Calculated properties

A N dopant on an O site neighboring a N dopant on an O site (N_O–N_O) in cubic scandium oxide in Ia-3 (most stable configuration of each charge state) was studied in DFT-r2SCAN (remark: not checked against measurements), where its V_rel (q = +1, E_F = VBM) equals 3.1 Å3 and its ΔV_rel (q = +1, E_F = E_C) equals 4.5 Å3. An Y dopant on a Hf site neighboring a La dopant on a Hf site (Y_Hf–La_Hf) in HfSiO4 (hafnium silicate) in I41/amd (most stable configuration of each charge state) was studied in DD-r2SCAN (remark: not checked against measurements), where its V_rel (q = +1, E_F = VBM) equals 28.1 Å3 and its ΔV_rel (q = +1, E_F = E_C) equals 32.0 Å3. A Ti dopant on an In site neighboring a C dopant on an O site (Ti_In–C_O) in bixbyite indium oxide in Ia-3 (most stable configuration of each charge state) was studied in DD-r2SCAN (remark: not checked against measurements), where its V_rel (q = +2, E_F = VBM) equals 0.2 Å3 and its ΔV_rel (q = +2, E_F = E_C) equals 11.6 Å3. Within DFT-r2SCAN, a vanadium-site vacancy neighboring a C interstitial defect (v_V–C_i) in VSi2 (vanadium disilicide) in P6222 (in a hole beside the vacant site) is found to have an Ω_rel (supercell size: 243 sites) of 3.5 Å3, a nearest defect atom–Si distance of 1.90 Å, a distance from the C defect atom to the center of the vacant site of 2.55 Å and a Bader net charge of the carbon atom forming the defect of -2.79 e. A Ga dopant on a Si site neighboring a Cl dopant on a C site (Ga_Si–Cl_C) in 4H-silicon carbide (most stable configuration of each charge state) was studied in DD-r2SCAN (remark: not checked against measurements), where its relaxation volume in charge state 0 equals 15.4 Å3, its slope of the defect formation energy versus biaxial strain in the (001) plane (tensile positive) for charge state 0 equals -473 meV/%, its rate of change of the formation energy with uniaxial-stress tensile strain along [100], q = 0, lowest value over orientations equals -205 meV/% and its strain derivative of the defect formation energy for uniaxial stress along [100] (tensile strain positive), charge state 0, maximum over defect orientations equals -156 meV/%. Within DD-r2SCAN, Be on Al's site next to Ti on Al's site in wurtzite AlN in P63mc (in its lowest form at each charge) (remark: not checked against measurements) is found to have a V_rel (q = -1, E_F = VBM) of 0.8 Å3, a ΔV_rel (q = -1, E_F = E_C) of -6.3 Å3, a dΔE_f/dε for (001) in-plane biaxial strain (positive in tension), q = -1, ε_F = 0 at the VBM of -195 meV/%, a dE_f/dε for uniaxial stress ∥ [100] (ε > 0 in tension, q = -1, E_F = E_VBM, min. over orientations) of -75 meV/% and a max. dE_f/dε over orientations (uniaxial stress ∥ [100], tensile ε > 0, q = -1, E_F = E_VBM) of -57 meV/%. Within DFT-HSE06, a Pb dopant on an Al site (Pb_Al) in corundum (alumina) (most stable configuration of each charge state) (remark: not checked against measurements) is found to have a V_rel (q = -1, E_F = VBM) of 19.3 Å3, a ΔV_rel (q = -1, E_F = E_C) of 11.0 Å3, a dΔE_f/dε for (001) in-plane biaxial strain (positive in tension), q = -1, ε_F = 0 at the VBM of -696 meV/% and a strain coefficient of the formation energy for uniaxial stress along [100], tension positive, charge state q = -1, E_F = VBM of -244 meV/%. C on Si's site next to Pt on Si's site in diamond cubic Si in Fd-3m (in its lowest form at each charge) was studied in DD-r2SCAN, where its relaxation volume in charge state 0 equals -27.7 Å3, its slope of the defect formation energy versus biaxial strain in the (001) plane (tensile positive) for charge state 0 equals 217 meV/%, its rate of change of the formation energy with uniaxial-stress tensile strain along [110], q = 0, lowest value over orientations equals 35 meV/% and its strain derivative of the defect formation energy for uniaxial stress along [110] (tensile strain positive), charge state 0, maximum over defect orientations equals 168 meV/%. Within DFT-r2SCAN, a Ti dopant on a Ga site neighboring a Ca dopant on a Ga site (Ti_Ga–Ca_Ga) in β-gallium oxide (most stable configuration of each charge state) (remark: not checked against measurements) is found to have a relaxation volume in charge state 0 of 13.4 Å3, a slope of the defect formation energy versus biaxial strain in the (001) plane (tensile positive) for charge state 0 of -241 meV/% and a ∂E_form/∂ε for [100] uniaxial loading with free lateral relaxation, tensile strain positive, charge 0 of -53 meV/%. Within DFT-r2SCAN, a Re dopant on a Zn site (Re_Zn) in wurtzite zinc oxide in P63mc (most stable configuration of each charge state) (remark: not checked against measurements) is found to have a V_rel (q = +3, E_F = VBM) of 18.6 Å3, a ΔV_rel (q = +3, E_F = E_C) of 23.5 Å3, a dΔE_f/dε for (001) in-plane biaxial strain (positive in tension), q = +3, ε_F = 0 at the VBM of -260 meV/% and a strain coefficient of the formation energy for uniaxial stress along [100], tension positive, charge state q = +3, E_F = VBM of -68 meV/%. Zr on W's site next to a vacancy of W in W in Im-3m (in the lowest form on its migration path) was studied in DFT-r2SCAN (remark: the same calculation in PBEsol missed its lab check), where its trace of the relaxation volume tensor equals -0.9 Å3. Within DFT-r2SCAN, a W dopant on a Cd site (W_Cd) in zinc-blende cadmium telluride (most stable configuration of each charge state) (remark: not checked against measurements) is found to have a V_rel (q = +1, E_F = VBM) of -3.1 Å3, a ΔV_rel (q = +1, E_F = E_C) of 9.7 Å3, a dΔE_f/dε for (001) in-plane biaxial strain (positive in tension), q = +1, ε_F = 0 at the VBM of 5 meV/%, a dE_f/dε for uniaxial stress ∥ [110] (ε > 0 in tension, q = +1, E_F = E_VBM, min. over orientations) of -8 meV/% and a max. dE_f/dε over orientations (uniaxial stress ∥ [110], tensile ε > 0, q = +1, E_F = E_VBM) of 13 meV/%.